Calculated properties

crystal & space group & system & functional & remark & formation energy [eV] \\
\hline
Hf2TiSe2Te4 & - & neutral v_Hf center in a sheet, 27-atom supercell, referenced to the pure elements & r2SCAN+SOC & doubtful: it includes the strain energy of another functional's geometry & 5.43 \\
MgZnO2 & Pmc21 & neutral O vacancy (site 1 of 2), 32-atom cell, from the pure elements & LDA & doubtful: it includes the strain energy of another functional's geometry & 5.39 \\
palladium tin selenide PdSnSe4 & C2/m, monoclinic & neutral Sn_Se center (next to 1 Pd and 2 Sn), 36-atom supercell, referenced to the pure elements & PET-MAD-S 1.6+D3(BJ) (machine-learned potential) & - & 0.63 \\
WMo3S7Te & Pm, monoclinic & neutral v_S center (site 7 of 7), 24-atom supercell, referenced to the pure elements & r2SCAN+D3(BJ)-ATM & - & 3.49 \\
Ti6CO2 & Pnnm & neutral Ti vacancy (site 1 of 2), 36-atom cell, from the pure elements & SevenNet-0 (machine-learned potential) & - & 2.03 \\
seligmannite (CuPbAsS3) & - & neutral v_As center (site 2 of 2), 24-atom supercell, referenced to the pure elements & SevenNet-0 (machine-learned potential) & - & 1.33 \\
CuSeO4 & C2/c & neutral He interstitial, 36-atom cell, from the pure elements & PET-OMat-S (machine-learned potential) & - & 0.21 \\
intermetallic Au15AgIn4 & P4/mmm, tetragonal & neutral Au_In center (site 1 of 2), 40-atom supercell, referenced to the pure elements & r2SCAN+SOC & doubtful: it includes the strain energy of another functional's geometry & 0.44 \\
hafnium zirconium tantalum nitride Hf3Zr3TaN8 & R-3m, rhombohedral & neutral v_N center (5-fold site), 30-atom supercell, referenced to the pure elements & MACE-MPA-0 (machine-learned potential) & - & 3.32 \\
calcium gold gallium germanide CaAu2GaGe & P4/nmm, tetragonal & neutral v_Ge center, 30-atom supercell, referenced to the pure elements & r2SCAN+SOC & doubtful: it includes the strain energy of another functional's geometry & 1.16 \\
hafnium zirconium palladium arsenide HfZr2Pd4As4 & P1, triclinic & neutral Pd_Zr center (5-fold site), 33-atom supercell, referenced to the pure elements & PBEsol & - & 2.76 \\
In5Al2PAs6 & Imm2, orthorhombic & neutral As_i center, 28-atom supercell, referenced to the pure elements & PET-OMat-S (machine-learned potential) & - & 2.50 \\